Computed values

At the hybrid DFT (HSE06) level, the (110) face of Au4HfMg3 (P4/mmm) (6.9 Å film) shows a mean density of states in a window of roughly ±0.2 eV centred on EF of 0.396 states/eV per atom.
According to DFT (PBEsol), Sr4BiBr5 (C2/m) has a theoretical band gap of 1.19 eV.